Calculated properties

compound & space group & case & functional & volume per atom [A^3/atom] \\
\hline
PtNiAl2 & P21 & under biaxial strain of -1.6% in the (010) plane & MACE-MPA-0 (machine-learned potential) & 13.4 \\